Q: What does DFT (r2SCAN) give for the Ga2Ir2La (001) surface (space group I4/mmm) (terminated by half a plane of La over Ga)?
A: The half the trace of the surface stress tensor (tensile positive) is 0.5 N/m.

Task: estimate the DFT (r2SCAN) result for the In5Ba5O12 (010) surface (space group P-1) (terminated by In over O and, on the other side, terminated by O over BaO).
Answer: mean surface excess energy per unit area 0.49 J/m2 and average tensile surface stress (τ11 + τ22)/2 -0.1 N/m